According to r2SCAN+rVV10, the (10-10) Mg₄Zn₂As₂Te₃ surface (P6₃/mmc, hexagonal) has a surface formation energy of 0.7 J/m².
At the r2SCAN+U level, pyrochlore La2Ti2O7 (Fd-3m) shows a modulus of elasticity in shear of 95 GPa and a Young modulus of 243 GPa.
According to DFT (r2SCAN), LiV6O7 (R-3m) has a modulus of elasticity in shear of 82 GPa and a Young modulus of 212 GPa.
According to DFT (r2SCAN), Th₄Ru₃ (I-43d, cubic) has a formation energy from the elements of -0.5 eV atom⁻¹.